DFT results

Compound, Functional, Remark, Energy barrier for the exchange mechanism with a surface atom [eV]
Mn monomer on Ti(0001), PBEsol, the same calculation in r2SCAN+rVV10 missed its lab check on barriers; the program warned about an electronic state; functionals disagree on its spin, 0.602
single W adatom on Ta(110) with 0.25 ML Ge substituted into the top layer, r²SCAN+rVV10, "not checked against measurements; the adatom is metastable, as it's lower once it enters or rearranges the surface; it may sink or react before it hops; the clean slab's structure differs between functionals; the added element's arrangement is assumed", 0.600
Mo monomer on Al(111), PBEsol, the same calculation in r2SCAN+rVV10 missed its lab check on barriers; the search for paths was incomplete; a lower route may have been missed; functionals disagree on its spin, 0.150